DFT results

* c-Si, Hᵢ, 1×10²⁰ cm⁻³ of defects in the -1 charge state, neglecting phonon-carrier scattering: HSE06 (partly with r2SCAN force constants) + T-matrix and Boltzmann transport (remark: the same calculation in r2SCAN missed its lab check on dopants that give free carriers; from a small supercell, whose images affect the defect strongly) lattice thermal conductivity κL at 300 K for a boundary mean free path of 20 nm 15.3 W m⁻¹ K⁻¹, lattice thermal conductivity κL at 300 K for a boundary mean free path of 100 nm 33.3 W m⁻¹ K⁻¹, lattice thermal conductivity κL at 300 K for a boundary mean free path of 1000 nm 63.5 W m⁻¹ K⁻¹
* 3C-SiC in F-43m, Ca on Si's site, charge -1, 1 unpaired electron, no free-carrier scattering, 1e20 defects/cm³: r2SCAN + T-matrix and Boltzmann transport (remark: this method missed its lab check on dopants that give free carriers; the defect's scattering is probably a little low; leaves out scattering by the defect's spin or reorientation; may not be converged in the phonon mesh) κ_lat at 300 K with the defect modeled as a pure force-constant perturbation 231 W m⁻¹ K⁻¹
* zinc-blende BP, Cr(B), uncharged, 3 unpaired e⁻: HSE06 (partly with r2SCAN force constants) + T-matrix and Boltzmann transport (remark: the same calculation in r2SCAN missed its lab check; leaves out scattering by the defect's spin or reorientation; rough, as it's largely extrapolated to long waves; rough, as its electronic state depends on the k-points; rough, as an atom is too loosely held to be harmonic) κ_lat(300 K) at a defect concentration of 1×10²¹ cm⁻³ 14.4 W m⁻¹ K⁻¹
* cubic In₂O₃, As(In), 1 × 10²⁰ cm⁻³ defects in the +2 charge state on S₆ indium sites, excluding phonon scattering by free carriers: r2SCAN + T-matrix and Boltzmann transport (remark: this method missed its lab check on dopants that give free carriers; the defect's scattering is probably a little low) κ_lat at 300 K with the defect modeled as a pure force-constant perturbation 12.5 W m⁻¹ K⁻¹
* cubic BAs in F4̄3m, Mgᵢ, 1×10²⁰ cm⁻³ of defects in the +2 charge state, neglecting phonon-carrier scattering: HSE06 (partly with r2SCAN force constants) + T-matrix and Boltzmann transport (remark: the same calculation in r2SCAN missed its lab check on dopants that give free carriers; from a small supercell, whose images affect the defect strongly) lattice thermal conductivity κL at 300 K for a boundary mean free path of 20 nm 17.8 W m⁻¹ K⁻¹, lattice thermal conductivity κL at 300 K for a boundary mean free path of 100 nm 45.4 W m⁻¹ K⁻¹, lattice thermal conductivity κL at 300 K for a boundary mean free path of 1000 nm 99.5 W m⁻¹ K⁻¹
* C in Fd-3m, N on C's site, neutral, 1 unpaired electron, 1e20 defects/cm³: HSE06 (partly with r2SCAN force constants) + T-matrix and Boltzmann transport (remark: the same calculation in r2SCAN missed its lab check; leaves out scattering by the defect's spin or reorientation; from a small supercell, whose images affect the defect strongly) κ_lat at 300 K with the defects modeled as pure mass disorder 2500 W m⁻¹ K⁻¹, κ_lat at 300 K with the defect modeled as a pure force-constant perturbation 1290 W m⁻¹ K⁻¹
* alpha-GaN, Ga vacancy, 1×10²⁰ cm⁻³ of defects in the -3 charge state, neglecting phonon-carrier scattering: HSE06 (partly with r2SCAN force constants) + T-matrix and Boltzmann transport (remark: the same calculation in r2SCAN missed its lab check on dopants that give free carriers; the defect's scattering is probably a little low; a lower structure may have been missed; this charge state may not be the stable one) lattice thermal conductivity perpendicular to the c axis at 300 K 94.1 W m⁻¹ K⁻¹, κph(300 K) along c 89.0 W m⁻¹ K⁻¹
* corundum (Al₂O₃), H(O), q = +1, defect density 1×10²⁰ cm⁻³, without phonon-carrier scattering, orientational average: r2SCAN + T-matrix and Boltzmann transport (remark: this method missed its lab check on dopants that give free carriers; the defect's scattering is probably a little low) lattice thermal conductivity κL at 300 K for a boundary mean free path of 20 nm 12.2 W m⁻¹ K⁻¹, lattice thermal conductivity κL at 300 K for a boundary mean free path of 100 nm 20.3 W m⁻¹ K⁻¹, lattice thermal conductivity κL at 300 K for a boundary mean free path of 1000 nm 30.2 W m⁻¹ K⁻¹
* zinc indium gallium oxide (ZnInGaO₄) in R3m, W(Zn), ordered host, defect charge +4, carrier scattering of phonons omitted, direction-averaged: HSE06 (partly with r2SCAN force constants) + T-matrix and Boltzmann transport (remark: the same calculation in r2SCAN missed its lab check on dopants that give free carriers; the defect's scattering is probably a little low; the real, disordered material conducts heat much less well) κph (T = 300 K, n_def = 1 × 10¹⁷ cm⁻³) 25.4 W m⁻¹ K⁻¹, phonon heat conductivity for 1 × 10¹⁸ defects per cubic centimetre at 300 K 25.1 W m⁻¹ K⁻¹, lattice thermal conductivity at 300 K for a defect concentration of 1 × 10¹⁹ cm⁻³ 22.8 W m⁻¹ K⁻¹, κL at 300 K with 1 × 10²⁰ defects/cm³ 15.4 W m⁻¹ K⁻¹, κ_lat(300 K) at a defect concentration of 1×10²¹ cm⁻³ 7.34 W m⁻¹ K⁻¹
* monoclinic ZrO2 in P21/c, As on Zr's site, charge -1, no free-carrier scattering, 1e20 defects/cm³, averaged over directions: PBEsol (partly with r2SCAN force constants) + T-matrix and Boltzmann transport (remark: the same calculation in r2SCAN missed its lab check on dopants that give free carriers; the defect's scattering is probably a little low; the host's anharmonic force constants fit less well than usual) κ_lat at 300 K with the defect modeled as a pure force-constant perturbation 9.69 W m⁻¹ K⁻¹
* wurtzite AlN in P6₃mc, Fe(Al), charge state +1, 4 unpaired electrons, free-carrier scattering neglected, defect concentration 1 × 10²⁰ cm⁻³: PBEsol (partly with r2SCAN force constants) + T-matrix and Boltzmann transport (remark: the same calculation in r2SCAN missed its lab check on dopants that give free carriers; the defect's scattering is probably a little low; leaves out scattering by the defect's spin or reorientation; the force constants are rough; sensitive to a small gap between the defect's levels) lattice thermal conductivity perpendicular to the c axis at 300 K 123 W m⁻¹ K⁻¹, κph(300 K) along c 125 W m⁻¹ K⁻¹
* wurtzite ZnO in P63mc, Au on Zn's site, charge -1, Au relaxed off the site, no free-carrier scattering, 1e20 defects/cm³: r2SCAN + T-matrix and Boltzmann transport (remark: this method missed its lab check on dopants that give free carriers; the defect's scattering is probably a little low) lattice thermal conductivity perpendicular to the c axis at 300 K 21.8 W m⁻¹ K⁻¹, κph(300 K) along c 26.3 W m⁻¹ K⁻¹
* wurtzite BeO in P63mc, Cr on Be's site, charge -1, 5 unpaired electrons, no free-carrier scattering, 1e20 defects/cm³, averaged over directions: PBEsol (partly with r2SCAN force constants) + T-matrix and Boltzmann transport (remark: the same calculation in r2SCAN missed its lab check on dopants that give free carriers; the defect's scattering is probably a little low; leaves out scattering by the defect's spin or reorientation) κ_lat at 300 K with the defect modeled as a pure force-constant perturbation 178 W m⁻¹ K⁻¹
* zinc-blende GeSi in F-43m, interstitial Al, ordered model, charge +1, no free-carrier scattering, 1e20 defects/cm³: r2SCAN + T-matrix and Boltzmann transport (remark: this method missed its lab check on dopants that give free carriers; the real, disordered material conducts heat much less well) lattice thermal conductivity κL at 300 K for a boundary mean free path of 20 nm 8.12 W m⁻¹ K⁻¹, lattice thermal conductivity κL at 300 K for a boundary mean free path of 100 nm 17.7 W m⁻¹ K⁻¹, lattice thermal conductivity κL at 300 K for a boundary mean free path of 1000 nm 37.1 W m⁻¹ K⁻¹
* diamond-cubic Ge, In(Ge), -1 charge state, excluding phonon scattering by free carriers: HSE06 (partly with r2SCAN force constants) + T-matrix and Boltzmann transport (remark: the same calculation in r2SCAN missed its lab check on dopants that give free carriers) κph (T = 300 K, n_def = 1 × 10¹⁷ cm⁻³) 66.4 W m⁻¹ K⁻¹, phonon heat conductivity for 1 × 10¹⁸ defects per cubic centimetre at 300 K 65.9 W m⁻¹ K⁻¹, lattice thermal conductivity at 300 K for a defect concentration of 1 × 10¹⁹ cm⁻³ 61.9 W m⁻¹ K⁻¹, κL at 300 K with 1 × 10²⁰ defects/cm³ 47.7 W m⁻¹ K⁻¹, κ_lat(300 K) at a defect concentration of 1×10²¹ cm⁻³ 26.1 W m⁻¹ K⁻¹
* zinc-blende AlAs in F4̄3m, Ti(Al), +1 charge state, excluding phonon scattering by free carriers: r2SCAN + T-matrix and Boltzmann transport (remark: this method missed its lab check on dopants that give free carriers; the defect's scattering is probably a little low) κph (T = 300 K, n_def = 1 × 10¹⁷ cm⁻³) 100 W m⁻¹ K⁻¹, phonon heat conductivity for 1 × 10¹⁸ defects per cubic centimetre at 300 K 98.5 W m⁻¹ K⁻¹, lattice thermal conductivity at 300 K for a defect concentration of 1 × 10¹⁹ cm⁻³ 84.4 W m⁻¹ K⁻¹, κL at 300 K with 1 × 10²⁰ defects/cm³ 44.9 W m⁻¹ K⁻¹, κ_lat(300 K) at a defect concentration of 1×10²¹ cm⁻³ 16.4 W m⁻¹ K⁻¹